First-principles data

## trigonal S2 Sn3 Te4 (#156)
HSE06+D3(BJ) results
calculated energy band gap: 0.00 eV